When AlN in the flat-layer P6_3/mmc-type hexagonal structure (planarity imposed), 16.7% of cation sites occupied by Sc (film constrained in plane to the (0001) net of the wurtzite phase, equibiaxial strain +1%, alloy modeled by one Al40Sc8N48 SQS) is calculated with r2SCAN+rVV10, the average volume per cation is 19.64 Å³, the c/a is 1.369 and the average in-plane stress (positive = tensile, negative = compressive) is -23.7 GPa.
We ran B2GP-PLYP-D3(BJ)//ωB97X-D3(BJ) on the gas-phase ion-pair formation e⁻ + ZnMe(OSiMe3) → Zn(OSiMe3)⁺ (rearranged) + CH3⁻ + e⁻ (remark: not checked against measurements) and found that its thermochemical threshold at 0 K is 9.29 eV.
When gas-phase negative ion formation via e⁻ + TiI4 → TiI3⁻ + I is calculated with PBE0-D3(BJ)//ωB97X-D3(BJ) (remark: not checked against measurements), the thermochemical threshold at 0 K is -0.13 eV.
We ran ωB97M-V//ωB97X-D3(BJ) on the gas-phase dissociation ZrCl2(NMe2)2⁻ → ZrCl2(NMe2) + NMe2⁻ (remark: not checked against measurements) and found that its ΔE_diss(0 K) is 3.86 eV.
When gaseous CH3CH2I (10 Pa diluted in 100 Pa N2) is calculated with unimolecular rate theory on PBE0-D3(BJ) (remark: the same calculation in ωB97M-V missed its lab check on main-group rates), the upper-limit log10 k_tot (k_tot in s⁻¹), single-step unimolecular dissociation, all channels, 100 °C is -15.7, the upper-limit log10 k_tot (k_tot in s⁻¹), single-step unimolecular dissociation, all channels, 200 °C is -9.4, the upper-limit log10 k_tot (k_tot in s⁻¹), single-step unimolecular dissociation, all channels, 300 °C is -5.3, the upper-limit log10 k_tot (k_tot in s⁻¹), single-step unimolecular dissociation, all channels, 400 °C is -2.5 and the conservative (lower-bound) decomposition temperature, total one-step unimolecular rate of 0.01 s⁻¹ is 420 °C.
When gaseous MoO2I (name: iododioxomolybdenum) is calculated with binary-encounter-Bethe (BEB) theory on Hartree-Fock orbitals with an ωB97M-V threshold (remark: not checked against measurements; Hartree-Fock's electronic state may differ from DFT's), the total electron-impact ionization cross section at the peak is 10.9 Å² and the electron kinetic energy at the ionisation cross-section peak (E_peak) is 74 eV.
We ran scalar-relativistic r2SCAN on the isolated neutral O–Hf diatomic system (for the lowest-energy unrestricted determinant found) (remark: spin-contaminated, so the true ground state's may differ) and found that its excess of α over β electrons at an interatomic distance of 0.6 Å is 0.00, its excess of α over β electrons at an interatomic distance of 0.7 Å is 0.00, its excess of α over β electrons at an interatomic distance of 0.8 Å is 0.00, its excess of α over β electrons at an interatomic distance of 1.1 Å is 0.00, its excess of α over β electrons at an interatomic distance of 1.2 Å is 0.00 and its excess of α over β electrons at an interatomic distance of 1.3 Å is 0.00.
We ran a collision-limit estimate on ωB97M-V//PBE0-D3(BJ) on the gas-phase reaction Rh(hfac)(C2H4)2 → Rh(hfac)(C2H4) + C2H4 (hfac: hexafluoroacetylacetonato) (remark: not checked against measurements) and found that its log10 of an upper bound on the high-pressure rate constant in s⁻¹ at 200 °C is 0.8, its log10 of an upper bound on the high-pressure rate constant in s⁻¹ at 300 °C is 4.0 and its log10 of an upper bound on the high-pressure rate constant in s⁻¹ at 400 °C is 6.2.
When monoclinic (P21/c) Hf0.5Zr0.5O2 with V on 12.5% of cation sites and N on 6.25% of anion sites (no applied stress, one SQS realization with cell contents Hf14Zr14V4O60N4) is calculated with LDA (remark: not checked against measurements), the energy relative to the polar orthorhombic Pca2_1 phase is -35.4 meV per formula unit.
We ran r2SCAN on interstitial H (charge 0; as H on metal; nearest metals Zn at 1.7 Å, Zn at 1.7 Å, Ga at 2.5 Å, Zn at 2.9 Å and In at 3.4 Å) in amorphous In-Ga-Zn oxide (In:Ga:Zn = 1:3:6) (remark: not checked against measurements; a learned potential made the glass; the structure isn't a minimum in HSE06; this form is never the stable one in HSE06) and found that its standard deviation of the complete electron paramagnetic resonance line shape from hyperfine coupling to indium, gallium and hydrogen nuclei is 13.3 mT, its RMS field spread σ_B of the whole In, Ga and H EPR hyperfine pattern about its center of gravity (largest single-nucleus contribution excluded) is 2.5 mT and its fractional spin participation ratio in a supercell of approximately 150 atoms is 0.061.
We ran r2SCAN on diffusion of the O_N-V_N complex in beta-silicon nitride (path: the lowest for long-range travel along one line, charge +2) (remark: the pair may not be bound; not checked against measurements) and found that its migration barrier is 4.82 eV.
When the reaction SiMe2(nBu)(NMe2) → C8H20NSi* + H* (by C-H scission; SiMe2(nBu)(NMe2) = butyl(dimethylamino)dimethylsilane) on bare Cu(111) (1.48 nm² cell) is calculated with rev-vdW-DF2//r2SCAN+rVV10 (remark: r2SCAN+rVV10 missed its lab check on barriers; a lower path may exist), the energy barrier with respect to the adsorbed state is 1.28 eV and the TS energy relative to separated reactants is 0.33 eV.
We ran HSE06-D3//r2SCAN+rVV10 on AlCl3/SrO-terminated tetragonal SrTiO3(001) (clean) (non-dissociative adsorption, θ = 0.83 nm⁻²) (remark: not checked against measurements; the real surface's reconstruction is left out; counts from the monomer, though the vapour can be largely dimers) and found that its adsorption energy (negative if bound) is -4.82 eV.
When an individual Ni adatom on monolayer graphene is calculated with PBEsol (remark: the same calculation in r2SCAN+rVV10 missed its lab check on barriers), the surface migration energy by the hopping mechanism, easiest direction is 0.369 eV.
We ran transition-state theory on HSE06-D3(BJ)//r2SCAN+rVV10 on the reaction Hf(NMe2)4 → HfC8H24N4(H2)* (in which the surface's O-H bond parts, with what it took from the surface in brackets; Hf(NMe2)4 = tetrakis(dimethylamido)hafnium) at a full inhibitor layer of bis(dimethylamino)dimethylsilane (bound by SiMe2(NMe2)2 + H* → SiC4H12N* + C2H7N; 3.1 per nm²), less one molecule per cell, on amorphous Ta2O5 film surface with an areal OH density of 4.7/nm² (1.27 nm² surface unit cell, gas-phase pressure of 10 Pa) (remark: not checked against measurements; a lower path may exist; from a constrained structure, not a true saddle; one patch of a glass that a learned potential made; the slab has a lower form; with estimated vibrations) and found that its log10(net TOF / s⁻¹) at 150 °C, without competing reactions is -7.4, its log10(net TOF / s⁻¹) at 250 °C, without competing reactions is -7.3 and its log10(net TOF / s⁻¹) at 350 °C, without competing reactions is -7.5.
When an O vacancy near an interface of the Hf0.5Zr0.5O2/SiO2/Si(001) stack (3.7 Å into the amorphous Hf0.5Zr0.5O2 from interface 3, the second interface of SiO2 with Hf0.5Zr0.5O2, at a site bonded to 2 Hf + 1 Zr) is calculated with HSE06 (remark: one site in one model; a metastable level; not converged with the cell's size; a lower structure may be missing; this method missed its lab check; includes rebonding), the ΔQ = (Σ m_i ΔR_i²)^½ between charge states +2 and +1 is 19.4 amu^½ Å.